1. InGaZnO4 (space group P2/m), Si-for-Ga substitution neighboring the O vacancy, Ga and Zn ordered in rows, charge +1, on the O site with 2 Ga at 1.88 to 2.15 Å and 2 Zn at 1.97 Å, atom: Ga with 4 O at 1.93 to 2.49 Å, 1.6 Å from the defect: PBEsol ΔSCF on r2SCAN geometries (remark: such values missed their lab check, which had only other elements) Ga 2p XPS chemical shift relative to the defect-free host 0.04 eV
2. β-Ga2O3 (space group C2/m), Mg on Ga's site, charge -1, on the Ga site with 6 O at 1.94 to 2.07 Å, atom: Ga with 6 O at 1.90 to 2.11 Å, 3.0 Å from the defect: r2SCAN ΔSCF (remark: such values missed their lab check, which had only other elements) Ga 2p core-level shift relative to the same site in the perfect crystal -0.49 eV, Ga 2p XPS chemical shift vs. the mean of all gallium sites in the defect-free crystal -0.54 eV, Ga 2p initial-state CLS vs. the equivalent site in defect-free bulk -0.50 eV, core-hole screening component of the gallium 2p XPS chemical shift vs. the same crystallographic site in the defect-free crystal 0.01 eV